Simulation summary

- Nb2AsP [Imm2]: r²SCAN (remark: doubtful) electronic DOS in a window of about ±0.2 eV centered on the Fermi energy 0.153 states/eV per atom, average Fermi velocity 3.334 10⁵ m/s
- (100)-oriented ZrTiGeSi3 surface [C2], 4.3 Å thick layer: PET-MAD-S 1.6 (machine-learned potential) γ_surf 1.33 J/m²
- (010)-oriented HfTiSi2 surface [P2_1/m], 9.2 Å thick layer: r²SCAN WF 3.74 eV
- NbWS4 [Cm]: PBE+D3(BJ) average volume per atom 17.8 Å^3/atom
- (010)-oriented MgCdZn2O4 surface [Amm2], 4.0 Å thick layer: PBE+D4 WF 5.58 eV
- BaMn2Sb2 [I4/mmm]: LDA (remark: not the ground state; doubtful: it includes the strain energy of another functional's geometry) formation energy -0.13 eV per atom
- (11-20)-oriented GaAl2P3 surface [P3m1], 7.7 Å thick layer: HSE06@PBE calculated band gap 2.03 eV
- InGaS2 [R3m]: PET-MAD-S 1.6+D3(BJ) (machine-learned potential) elastic stiffness coefficient c44 12.05 GPa, Poisson's ratio (Hill) 0.256
- CaH2 [P42/mnm]: GGA-PBE elastic stiffness coefficient c44 22.07 GPa, Poisson's ratio (Hill) 0.347
- rhombohedral dibismuth triselenide: HSE06@PBE calculated band gap 0.75 eV [measured: band gap 0.27 eV (tetradymite, 298 K)]
- (0001)-oriented dhcp cobalt metal surface, 4.0 Å thick layer: GGA-PBEsol γ_surf 2.47 J/m² [measured: Co (phase not stated): mean surface energy 2.282 J/m² (high temperature, printed temperature unit doubtful)]
- titanium orthosilicate (TiSiO4) [Cmmm]: GGA-PBEsol unit-cell parameter a 6.252 Å, b-axis length 6.307 Å, lattice parameter c 2.793 Å, density ρ 4.220 g/cm^3, mean NN distance 1.831 Å, minimum interatomic distance 1.814 Å